DFT results

* monoclinic zirconia, Zr-site vanadium, charge -2, spin 3/2, about C1 symmetry, nucleus: O with 2 Zr at 2.00 to 2.03 Å and 1 V at 2.09 Å, 2.09 Å from the atom with the most spin: hybrid DFT (HSE06) ¹⁷O HFC principal value Aii (lowest in magnitude) 0.87 MHz, oxygen-17 hyperfine interaction tensor eigenvalue with the middle absolute value 1.51 MHz, largest-magnitude principal value of the ¹⁷O hyperfine tensor 2.70 MHz, core-polarisation term of the isotropic ¹⁷O HFCC 0.07 MHz
* Ta segregated at the Σ9 (114)[1-10] symmetric tilt grain boundary in fcc Rh, one solute atom per 1.23 nm²: DFT-PBEsol (remark: the same calculation in r2SCAN missed its lab check) lowest segregation energy, referenced to a substitutional site in bulk Rh (negative values favour segregation) -0.48 eV
* cubic RuTi (Pm-3m, cubic), one Cl atom captured by the Ti monovacancy: DFT (r2SCAN) (remark: not checked against measurements) log₁₀(N_vac/N_host) for a trapped Cl fraction of 0.5 at T = 100 °C -58.7, log₁₀(N_vac/N_host) for a trapped Cl fraction of 0.5 at T = 400 °C -33.2, log₁₀(N_vac/N_host) for a trapped Cl fraction of 0.5 at T = 800 °C -21.4
* polar Pca2₁ phase of Hf0.5Zr0.5O2 with 3.12 cat.% Sc and H on 1.56% of anion sites, stress-free, one quasi-random Zr16Hf15ScO63H cell, lowest unconstrained path found for polarization reversal in 32 formula units: HSE06 on r2SCAN+rVV10 geometries theoretical Eg (at the transition state) 5.63 eV
* Cu2Al3 in amorphous form, melt-quenched, atoms at rest: r2SCAN + Kubo-Greenwood on PBEsol geometries (remark: this method missed its lab check on glasses; a learned potential made the glass) residual electrical resistivity ρ_res 60.5 μΩ·cm
* tetragonal (P42/nmc) phase of HfO2 with cation-site La on 6.25% of cation sites and anion-site H on 3.12% of anion sites, stress-free, one quasi-random Hf30La2O62H2 cell: HSE06 on r2SCAN+rVV10 geometries (remark: the same calculation in r2SCAN+rVV10 missed its lab check; the tetragonal cell is distorted, and is tetragonal only on average) ΔE relative to the polar Pca2_1 phase 57.6 meV per formula unit
* rutile-phase TiO2 containing 1 P in place of Ti and 1 N in place of O per 16 formula units, lowest arrangement found, stress-free, space group Cm, the ideal rutile cell's axes a ≤ b: DFT (LDA) (remark: not checked against measurements; the rutile cell is partly reconstructed; the rutile cell can't hold a distortion that may lower it; undoped rutile TiO2 comes out much too soft; includes local shifts around the defects) mean Ti polar displacement along the a axis 0.010 Å, b component of the average Ti polar displacement 0.040 Å, average polar shift of Ti in the c direction 0.000 Å
* amorphous In-Zn oxide (In:Zn = 1:5), Zn atom (bonded to 4 O at 1.96 to 2.01 Å), defect-free, quenched sample 5: r2SCAN with semicore states (remark: such values missed their lab check; a learned potential made the glass; the sign means little, as η is near 1) ⁶⁷Zn quadrupole coupling constant (C_Q) -12.8 MHz
* O vacancy with added NH near the interface of Al2O3 on cation-terminated In0.5Ga0.5As(001), 0.1 Å into the In0.5Ga0.5As from interface 1, the upper cation-terminated (001) face of In0.5Ga0.5As against Al2O3: DFT (r2SCAN) (remark: one site in one model; shallow levels aren't counted; includes a wider rearrangement of the stack) sole stable charge state within the In0.5Ga0.5As band gap 0.00 e
* hexagonal ruthenium (Ru) (P63/mmc, hexagonal), in shear on (11-20) along [0001], other stresses relaxed: DFT-PBEsol (remark: not checked against measurements; in r2SCAN an instability sets in before the peak) engineering shear strain at peak shear stress 17.5 %
* C_Si at the coincidence interface of Pnma NiSi(010) with a graphene bilayer, substituting for Si 1.3 Å from the interface plane, one solute atom per 1.13 nm², matched at 4:21 surface cells, rotated by 12.6°, graphene strained by 2.4% and 1%: r2SCAN+rVV10 (remark: not checked against measurements; an idealized interface, with no sites tried inside the graphene; it has split into two defects; the solute relaxes over 1 Å off that site) segregation energy E_seg (zero: solute substituting in bulk NiSi, negative: bound) -2.14 eV
* gas-phase dissociative ionization e⁻ + YCl2(NMe2) → YCl(NMe2)⁺ + Cl + 2 e⁻: r2SCAN-D4//ωB97X-D3(BJ) (remark: not checked against measurements) thermochemical threshold Eth(0 K) 11.07 eV
* (10-10) face of α-quartz SiO2 carrying 7.6 vicinal silanol groups per nm², etch step (*O)3Si(OH) + HF(g) + H2O(g) → (*O)3SiF + H2O(g) + H2O(g) (HF replacing OH, with H2O as the proton's relay), 1.31 nm² cell: transition-state theory on HSE06-D3(BJ)//r2SCAN+rVV10 with a ωB97M-V cluster correction (remark: r2SCAN+rVV10 missed its lab check on barriers; the products lie above the transition state; the saddle may be that of another motion; this method's largest rise lies between other states) log10 of the rate constant in s⁻¹ for passage from the adsorbed state through the TS at 25 °C -7.0, log10 of the rate constant in s⁻¹ for passage from the adsorbed state through the TS at 250 °C 1.7, log10 of the rate constant in s⁻¹ for passage from the adsorbed state through the TS at 600 °C 6.4
* gaseous pyrrole, C atom (bonded to H, N and C; one of 2 alike), isolated molecule: all-electron r2SCAN ΔSCF on r2SCAN+rVV10 geometries C 1s CLS relative to C coordinated to 4 H in an isolated CH4 molecule -0.11 eV
* Ga_Al point defect close to the interface of amorphous Al2O3 on amorphous In3GaZn2O8, 4.4 Å into the amorphous Al2O3 from interface 2, at a site bonded to 5 O: hybrid DFT (HSE06) (remark: one site in one model) total spin moment in charge state 0 0.00 Bohr magnetons, d_min of the Ga atom (bond to O, q = 0) 1.850 Å, intrinsic atomic orbital charge, Ga atom, q = 0 1.17 e
* Si2Cl6(ads) → SiCl2SiCl3(ads) + Cl(ads) on Ni-terminated δ-Ni2Si(100) (axes b < a < c), Si-precovered at 13.4 nm⁻², 1.05 nm² cell: RPBE//rev-vdW-DF2 (remark: the saddle is mainly another motion than the bond's breaking; it binds differently on the clean surface; the clean surface's value is doubtful) transition-state destabilization relative to the clean surface, both energies referenced to the gas (positive = less stable) 0.57 eV
* beta-silicon nitride, Si-site Tc (Tc_Si), charge +2, spin 1/2, about Cs symmetry, nucleus: Si with 4 N at 1.71 to 1.79 Å, 3.16 Å from the atom with the most spin: PBEsol on HSE06 geometries (remark: the isotropic part lacks core polarization) isotropic ²⁹Si hyperfine parameter A_iso -12.0 MHz, ²⁹Si anisotropic HFCC A_aniso (A∥ = A_iso + 2A_aniso) -1.70 MHz
* nitrogen-vacancy–fluorine complex near the interface of SiO2-capped GaN(1-100), 0.5 Å into the GaN from interface 1: hybrid DFT (HSE06) (remark: one site in one model; shallow levels aren't counted) stable charge state q at EF = EV (GaN) 2 e, thermodynamically stable charge state at EF = E_CBM in GaN 0.00 e
* wurtzite ZnO (P63mc), Mo on Zn's site, charge +2, spin 1, about C3v symmetry, nucleus: O with 3 Zn at 2.03 Å and 1 Mo at 2.08 Å, 2.08 Å from the atom with the most spin: r2SCAN on HSE06 geometries nuclear quadrupole coupling constant of ¹⁷O -0.95 MHz, local spin population from Voronoi analysis 0.087 electrons
* Be/Zr co-substituted AlN in the layered hexagonal phase, kept flat, with cation-site fractions of 12.5% and 12.5%, respectively, stress-free, one quasi-random Al36Be6Zr6N48 cell: DFT-PBEsol (remark: not checked against measurements) a 3.318 Å, c-axis length 4.277 Å
* In-Ga-O in the amorphous phase (In:Ga at. ratio 1:5), O atom (bonded to 2 In and 1 Ga; 3.51 Å from the defect) at interstitial H (charge -1; as a hydroxyl; nearest metals Ga at 2.3 Å, Ga at 2.8 Å, Ga at 2.8 Å, Ga at 2.8 Å and Ga at 3.2 Å): HSE06 on r2SCAN geometries (remark: such values missed their lab check; a learned potential made the glass; the structure isn't a minimum in HSE06; metals trap two of the electrons, and in HSE06 such forms are almost never as stable as charge +1) ¹⁷O quadrupolar coupling constant C_Q 5.74 MHz
* o-hafnium oxide (Pca21, orthorhombic), H-Sr pair (H_i–Sr_Hf), charge -1, C1 symmetry, local vibrational mode: the highest of 3, mainly a stretch of O-H: DFT (r2SCAN) (remark: the structure may be metastable in r2SCAN) ω_harm 3586 cm⁻¹, ω_harm (defect H → D) 2609 cm⁻¹, harmonic LVM frequency with one ¹⁶O located 0.97 Å from the defect H replaced by ¹⁸O 3574 cm⁻¹
* the reaction SiH3Cl* → SiH2Cl* + H* on Co/Si-terminated CoSi(100) precovered with 1.9 (EtCp) per nm², 1.56 nm² cell: optB88-vdW//rev-vdW-DF2 (remark: not checked against measurements; it may split as it lands) reaction energy with each species adsorbed separately 0.12 eV
* amorphous-phase Ga2O3, O atom (bonded to 3 Ga; 3.09 Å from the defect) at interstitial H (charge -1; as a hydroxyl; nearest metals Ga at 2.4 Å, Ga at 2.4 Å, Ga at 2.5 Å, Ga at 3.0 Å and Ga at 3.2 Å): DFT (r2SCAN) (remark: such values missed their lab check; a learned potential made the glass; metals trap two of the electrons) ¹⁷O quadrupolar coupling constant C_Q 3.97 MHz, η (EFG) 0.36